First-principles data

At the r2SCAN meta-GGA level, ZrRu4Al3 [P4/mmm] shows an elastic stiffness C11 of 350 GPa, an elastic stiffness C12 of 131 GPa, an elastic stiffness C13 of 144 GPa, an elastic stiffness C33 of 348 GPa, an elastic stiffness C44 of 102 GPa and an elastic stiffness C66 of 102 GPa. At the r2SCAN+rVV10 level, triclinic Pr$_{6}$RuBr$_{10}$ [P-1] shows a G of 9.9 GPa, a modulus of elasticity of 25.3 GPa, a Poisson's ratio σ of 0.27, a crystallographic density D$_{x}$ of 4.99 g/cm^3, a bulk modulus of 17.5 GPa and a universal anisotropy index A^U of 2.7. According to r2SCAN meta-GGA, Au12Zn3Al [P4/mmm] has a minimum gold–aluminum bond distance d$_{min}$ of 2.85 Å, a distance between nearest gold atoms of 2.85 Å and a minimum gold–zinc bond distance d$_{min}$ of 2.85 Å. According to r2SCAN+rVV10, rhombohedral NaPaTe$_{2}$ [R-3m] has a calculated bandgap of 0.0 eV. At the r2SCAN meta-GGA level, trigonal KNaPdF$_{6}$ [P312] shows a valence-band hole effective mass within the ab plane of 18 m_e and an effective mass of holes in the c direction of 11 m_e. According to r2SCAN+rVV10 shifted to the HSE06 gap, monoclinic Rb$_{2}$Nd$_{2}$PaS$_{6}$ [C2/m] (remark: 4f levels left out) has a calculated onset energy in excess of the band gap E$_{g}$ of 0.06 eV, a photon energy hν at the 10 per micron onset of direct absorption of 2.10 eV, a direct absorption coefficient at 589 nm of 10 per μm and an ideal solar cell efficiency η (thickness L = 0.5 μm, direct absorption) of 21.0 %. According to r2SCAN meta-GGA, monoclinic Ni$_{3}$Cu$_{2}$Al$_{2}$ [C2/m] (remark: metallic, and in good metals electrons carry most of the heat) has a bulk modulus divided by modulus of rigidity of 2.71, a longitudinal sound velocity v$_{L}$ of 5.91 km s⁻¹, a transverse sound velocity of 2.94 km s⁻¹, a Debye-averaged speed of sound of 3.30 km s⁻¹, a Debye temperature θ$_{D}$ of 434 K and a minimum phonon thermal conductivity of 1.3 W/mK. According to r2SCAN+U, monoclinic Ca$_{2}$NiCoSi$_{4}$O$_{12}$ [C2] has an antiferromagnetic-to-paramagnetic transition temperature of 12 K, a molecular-field ordering temperature of 19 K, a θ$_{CW}$ of 5.8 K, a magnon bandwidth of 6.9 meV, a maximum spin-wave velocity of 0.97 km s⁻¹ and a slowest magnon speed of 0.81 km s⁻¹. According to r2SCAN meta-GGA, tetragonal SrPdAgSn$_{2}$ [I-4m2] has a colour parameter L* of 70, an a* value of 10, a colour coordinate b* of -7 and a C* of 12. According to r2SCAN+U, monoclinic AgCr(SO$_{4}$)$_{2}$ [C2/m] has an electron effective mass m* of 13.00 m_e. At the r2SCAN+U level, MnNbVO6 [Pca21] shows a V/N of 11 Å3/atom. At the r2SCAN meta-GGA level, orthorhombic Au$_{2}$InSn [Pmmn] shows an elastic stiffness C11 of 108 GPa, an elastic stiffness C12 of 67.8 GPa, an elastic stiffness C13 of 81.7 GPa, an elastic stiffness C22 of 150 GPa, an elastic stiffness C23 of 65.6 GPa and an elastic stiffness C33 of 105 GPa. At the HSE06 hybrid DFT level, hexagonal Na$_{6}$FeS$_{4}$ [P6$_{3}$mc] shows a calculated lowest direct bandgap of 2.43 eV. At the r2SCAN meta-GGA level, Ta4C2N [R-3m] shows an avg. Bader charge (Ta) of 1.49 e, an avg. Bader charge (C) of -2.07 e and an avg. Bader charge (N) of -1.84 e. At the r2SCAN+rVV10 level, Sr2La4P3O2 [I4/mmm] shows a N_4d(E$_{F}$) of Sr in states/(eV·Sr atom) of 0.045, a N_5d(E$_{F}$) of La in states/(eV·La atom) of 0.41, a N_4f(E$_{F}$) of La in states/(eV·La atom) of 0.050, a N_3p(E$_{F}$) of P in states/(eV·P atom) of 0.021 and a N_2p(E$_{F}$) of O in states/(eV·O atom) of 0.011. At the r2SCAN meta-GGA level, hexagonal BaPd$_{3}$Ag$_{2}$ [P6/mmm] shows a G of 39.1 GPa, a modulus of elasticity of 103 GPa, a Poisson's ratio σ of 0.31, a crystallographic density D$_{x}$ of 9.10 g/cm^3, a bulk modulus of 91.2 GPa and a universal anisotropy index A^U of 0.15. At the HSE06 hybrid DFT level, hexagonal NbS$_{2}$ (niobium disulfide) [P-6m2] shows a maximum absolute site-projected moment within Nb spheres of 0.50 μB. At the r2SCAN meta-GGA level, tetragonal Ba$_{2}$Ag$_{3}$Zn$_{4}$Sn [P-4m2] (remark: metallic, and in good metals electrons carry most of the heat) shows a bulk modulus divided by modulus of rigidity of 3.84, a longitudinal sound velocity v$_{L}$ of 3.18 km s⁻¹, a transverse sound velocity of 1.40 km s⁻¹, a Debye-averaged speed of sound of 1.58 km s⁻¹, a Debye temperature θ$_{D}$ of 163 K and a minimum phonon thermal conductivity of 0.40 W/mK. According to HSE06 hybrid DFT, monoclinic Ca$_{2}$P$_{2}$Se$_{6}$ [P2$_{1}$/c] has a calculated bandgap of 3.2 eV. At the r2SCAN meta-GGA level, Sc2TiZnC [P4/mmm] shows a reflectance at 450 nm of 50 %, a reflectance at 550 nm of 46 %, a reflectance at 633 nm of 45 % and a reflectance at 650 nm of 46 %. According to r2SCAN+rVV10 shifted to the HSE06 gap, monoclinic Ba$_{2}$SnSe$_{2}$S$_{2}$ [P2$_{1}$/m] has a refractive index for 589 nm light polarised parallel to the b-axis of 2.38, an index of refraction for 589 nm light polarized perpendicular to the bc-plane of 2.41 and a RI at 589 nm (along c) of 2.52. At the r2SCAN meta-GGA level, orthorhombic La$_{2}$YSbO$_{7}$ [Imma] shows a ⟨V$_{Bader}$⟩(La) of 18.5 Å³, a ⟨V$_{Bader}$⟩(Y) of 12.5 Å³, a ⟨V$_{Bader}$⟩(Sb) of 9.2 Å³ and a ⟨V$_{Bader}$⟩(O) of 14.6 Å³. At the r2SCAN+rVV10 level, triclinic BaCu$_{2}$SnSe$_{3}$S [P1] shows an avg. Bader charge (Ba) of 1.49 e, an avg. Bader charge (Cu) of 0.39 e, an avg. Bader charge (Sn) of 1.29 e, an avg. Bader charge (Se) of -0.86 e and an avg. Bader charge (S) of -0.99 e. At the r2SCAN meta-GGA level, tetragonal NbIn [I4/mmm] shows a ρλ product along the least favorable axis of 26.9 ×10⁻¹⁶ Ω m². At the r2SCAN meta-GGA level, orthorhombic Ir$_{5}$In$_{6}$ [Immm] shows an imaginary part of the interband dielectric function at 0.5 eV of 61, an imaginary part of the interband dielectric function at 0.75 eV of 30, an imaginary part of the interband dielectric function at 1 eV of 24, an imaginary part of the interband dielectric function at 1.25 eV of 26, an imaginary part of the interband dielectric function at 1.5 eV of 29 and an imaginary part of the interband dielectric function at 2 eV of 14. According to r2SCAN+rVV10 shifted to the HSE06 gap, monoclinic K(NH$_{3}$)$_{2}$Br [C2/c] has a refractive index n for 589 nm light polarised nearly normal to the b–c plane of 1.59, a refractive index for 589 nm light polarised parallel to the b-axis of 1.60 and a RI at 589 nm (8° from the c axis) of 1.63. At the r2SCAN shifted to the HSE06 gap level, Sr2PdH4 [Pnma] shows a calculated onset energy in excess of the band gap E$_{g}$ of 0.36 eV, a photon energy hν at the 10 per micron onset of direct absorption of 2.96 eV, a direct absorption coefficient at 589 nm of 0.00 per μm and an ideal solar cell efficiency η (thickness L = 0.5 μm, direct absorption) of 5.4 %. According to r2SCAN+U shifted to the HSE06 gap, orthorhombic RaLa$_{3}$Ni$_{2}$O$_{8}$ [Amm2] has a calculated onset energy in excess of the band gap E$_{g}$ of 0.01 eV, a photon energy hν at the 10 per micron onset of direct absorption of 1.40 eV, a direct absorption coefficient at 589 nm of 34 per μm and an ideal solar cell efficiency η (thickness L = 0.5 μm, direct absorption) of 33.3 %. At the r2SCAN+rVV10 level, monoclinic MgCl$_{2}$·2H$_{2}$O [C2/m] shows an electron DOS mass m$_{de}$ of 0.41 m_e, a N$_{c}$ at 300 K of 6.7e+18 cm^-3, an energy distance from the lowest conduction band to the next of 1.81 eV, an effective mass (holes) of 1.9 m_e, a m$_{h}$* (DOS) of 3.0 m_e and a N$_{v}$ at 300 K of 1.3e+20 cm^-3. According to r2SCAN meta-GGA, BaMgPt2Al [I-4m2] has a bulk modulus B$_{0}$ of 78 GPa. According to r2SCAN+rVV10, rhombohedral C$_{16}$H$_{12}$I$_{2}$ [R-3m] has a dE_g/dP of -178 meV/GPa, a calculated V(dE_g/dV) of 1.96 eV, a calculated direct band gap deformation potential ∂E$_{g}$,dir/∂ln V of 1.87 eV and a bulk modulus of 11.0 GPa. According to r2SCAN+rVV10, monoclinic C$_{14}$H$_{20}$O$_{8}$ [C2] has a minimum carbon–hydrogen bond distance d$_{min}$ of 1.09 Å and a minimum carbon–oxygen bond distance d$_{min}$ of 1.21 Å.